First-principles data

- Pt₆SiGe in I4̄2m: MACE-MPA-0 (machine-learned potential) mean atomic volume 15 A^3/atom
- La₂TiTe in R3̄m: PBEsol (remark: not the ground state) incompressibility 44 GPa